Calculated properties

| Compound | Space group | System | Method | Remark | Result |
|---|---|---|---|---|---|
| Al4NbTi | F-43m | - | r2SCAN | - | electron-phonon interaction constant lambda 0.278; electronic mean free path ℓ at 300 K 7.844 nm |
| WMoAl2 | Pm | on the lattice of WMoNi2 | r2SCAN | - | electron-phonon interaction constant lambda 0.381; electronic mean free path ℓ at 300 K 9.072 nm |
| GaSc3 | Pm-3m | - | r2SCAN | doubtful: two programs disagree under PBEsol | electron-phonon interaction constant lambda 1.063 |
| ordered Nb0.5Ta0.5B | Pmc21 | - | r2SCAN | - | electron-phonon interaction constant lambda 0.212; electronic mean free path ℓ at 300 K 16.80 nm |
| AlCuPtTi | F-43m | constrained to the TiNiCuAl lattice | r2SCAN | doubtful | electron-phonon interaction constant lambda 0.274; electronic mean free path ℓ at 300 K 4.952 nm |
| SrYZn2 | Fm-3m | - | r2SCAN | doubtful: two programs disagree under PBEsol | electron-phonon interaction constant lambda 0.577 |
| Ni4PdW | F-43m | - | r2SCAN | - | electron-phonon interaction constant lambda 0.181; electronic mean free path ℓ at 300 K 6.053 nm |
| Ti3W | Immm | - | PBEsol | doubtful | electron-phonon interaction constant lambda 1.300; electronic mean free path ℓ at 300 K 1.477 nm |
| AlGeSi2 | Cm | - | PBEsol | - | electron-phonon interaction constant lambda 0.737; electronic mean free path ℓ at 300 K 8.112 nm |
| CoZnSb | F-43m | - | r2SCAN | - | electron-phonon interaction constant lambda 0.441; electronic mean free path ℓ at 300 K 6.406 nm |
| WRh2Cu | Pmmm | - | r2SCAN | - | electron-phonon interaction constant lambda 0.442; electronic mean free path ℓ at 300 K 8.257 nm |
| ordered Ba0.5Ca0.5 | Fd-3m | constrained to the BaSr lattice | PBEsol | doubtful: two programs disagree under PBEsol | electron-phonon interaction constant lambda 0.262 |
| N2NbV | Pmm2 | (2+2) SL | PBEsol | doubtful | electron-phonon interaction constant lambda 0.129; electronic mean free path ℓ at 300 K 13.57 nm |
| NbMoW | Imma | - | r2SCAN | doubtful | electron-phonon interaction constant lambda 1.277; electronic mean free path ℓ at 300 K 1.481 nm |
| Ag2Au | Cmcm | on the lattice of Ag2In | r2SCAN | - | electron-phonon interaction constant lambda 0.287; electronic mean free path ℓ at 300 K 19.62 nm |
| WMo | Fd-3m | - | r2SCAN | - | electron-phonon interaction constant lambda 0.311; electronic mean free path ℓ at 300 K 14.86 nm |
| C4HfWZr2 | Pmmm | constrained to the HfWTi2C4 lattice | PBEsol | - | electron-phonon interaction constant lambda 0.604; electronic mean free path ℓ at 300 K 6.376 nm |
| LaZnAl | C2/m | - | PBEsol | - | electron-phonon interaction constant lambda 0.649; electronic mean free path ℓ at 300 K 2.964 nm |
| Al3Ca2 | Immm | - | r2SCAN | - | electron-phonon interaction constant lambda 0.455; electronic mean free path ℓ at 300 K 7.784 nm |
| CInTi3 | Cmmm | - | r2SCAN | - | electron-phonon interaction constant lambda 0.316; electronic mean free path ℓ at 300 K 4.307 nm |
| ZrMoN | P4/nmm | +1% uniaxial strain along [110], other dimensions held | r2SCAN | - | electron-phonon interaction constant lambda 0.510; electronic mean free path ℓ at 300 K 6.917 nm |
| NiPt2Zn | Cmmm | - | r2SCAN | - | electron-phonon interaction constant lambda 0.276; electronic mean free path ℓ at 300 K 7.954 nm |
| Nb2Si6Ti | C222 | - | r2SCAN | - | electron-phonon interaction constant lambda 0.253; electronic mean free path ℓ at 300 K 16.01 nm |
| ordered Si0.5Ge0.25Sn0.25 | Cm | - | r2SCAN | - | electron-phonon interaction constant lambda 0.696; electronic mean free path ℓ at 300 K 7.774 nm |
| AsIn3NSb | P3m1 | uniaxial strain ∥ [1-100]: -1% | r2SCAN | doubtful | electron-phonon interaction constant lambda 0.333; electronic mean free path ℓ at 300 K 7.195 nm |
| Mg6SnZn | Amm2 | - | PBEsol | doubtful: it relaxed to a cell whose proportions differ from the given one's by over 8% | electron-phonon interaction constant lambda 0.568; electronic mean free path ℓ at 300 K 7.716 nm |
| Al3V2 | C2/m | - | r2SCAN | - | electron-phonon interaction constant lambda 0.199; electronic mean free path ℓ at 300 K 12.05 nm |
| Mo2NbW | F-43m | - | r2SCAN | - | electron-phonon interaction constant lambda 0.298; electronic mean free path ℓ at 300 K 15.04 nm |
| NbO | Pm-3m | under 7.5 GPa | PBEsol | - | electron-phonon interaction constant lambda 0.451; electronic mean free path ℓ at 300 K 9.785 nm |
| PtNiSi | P3m1 | +1.2% uniaxial strain along [1-100] | r2SCAN | - | electron-phonon interaction constant lambda 0.243; electronic mean free path ℓ at 300 K 12.36 nm |
| SiV | P213 | constrained to the WSi lattice | PBEsol | - | electron-phonon interaction constant lambda 0.347; electronic mean free path ℓ at 300 K 4.647 nm |
| Ru2PtNi | Cmmm | +0.8% biaxial strain in the (100) plane | PBEsol | - | electron-phonon interaction constant lambda 0.658; electronic mean free path ℓ at 300 K 3.360 nm |